Calculated properties

* TaW$_{7}$ (space group P$\bar{4}$m2, #115), neutral missing W atom (v$_{\mathrm{W}}$) (site 1 of 3), 32-atom cell: HSE electronic density of states near the Fermi level (within about 0.4 eV) 0.509 states/eV per atom
* Au$_{3}$Bi$_{3}$In$_{4}$ (space group P3m1, #156): HISS electronic density of states near the Fermi level (within about 0.4 eV) 0.333 states/eV per atom
* IrRh (space group Pmmn, #59): HSE12s electronic density of states near the Fermi level (within about 0.4 eV) 0.813 states/eV per atom
* Mo$_{4}$Se$_{10}$Ta (space group P1, #1): BEEF-vdW electronic density of states near the Fermi level (within about 0.4 eV) 0.386 states/eV per atom
* S$_{4}$V$_{5}$ (space group I4/m, #87), Ru-for-vanadium substitution (Ru$_{\mathrm{V}}$) (7-fold site), 10% Ru: HSE electronic density of states near the Fermi level (within about 0.4 eV) 0.391 states/eV per atom
* B$_{2}$Hf$_{3}$Ir$_{5}$ (space group P4/mbm, #127), Pd-for-Ir substitution (Pd$_{\mathrm{Ir}}$) (12-fold site), 10% Pd: GGA-PBEsol electronic density of states near the Fermi level (within about 0.4 eV) 0.397 states/eV per atom
* Ru$_{3}$Y$_{3}$Zn$_{8}$ (space group C2/m, #12), Au-for-Ru substitution (Au$_{\mathrm{Ru}}$) (8-fold site), 1 in 6: r²SCAN electronic density of states near the Fermi level (within about 0.4 eV) 0.608 states/eV per atom
* S$_{6}$Ta$_{3}$Te$_{2}$W (space group P1, #1), neutral missing S atom (v$_{\mathrm{S}}$) (site 4 of 6), 24-atom cell: HISS electronic density of states near the Fermi level (within about 0.4 eV) 0.356 states/eV per atom